We ran PET-MAD-S 1.6 (machine-learned potential) on Pb2BiI in R-3m and found that its volume is 38.3 Å³/atom.
When MgZrAg in P4/nmm is calculated with DFT-PBEsol, the bulk modulus is 74 GPa.
When P replacing Se (site 2 of 4) in Hf2ZrSnSe8 in P2/m (1 in every 16 substituted) is calculated with HSE06+D3(BJ) (remark: doubtful: it includes the strain energy of another functional's geometry), the substitution energy is 2.45 eV.
We ran DFT (r2SCAN) on the (110) surface of HfZr4N in P-1 (7.4 Å film) and found that its mean distance to the nearest neighbour is 2.347 Å, its distance between the film's outermost nuclei is 6.483 Å and its shortest distance between two atoms is 2.144 Å.